Calculated properties

Within rev-vdW-DF2, the (10-10) surface of 2H-SiC [P63mc] (8.0 Å film, hydrogen-capped) is found to have an E_vac − E_VBM of 5.2 eV.
Within revPBE+D3(BJ), the (11-20) surface plane of AlGaSb2 [R3m] (8.7 Å slab) is found to have a conduction band minimum below the vacuum level of 3.8 eV.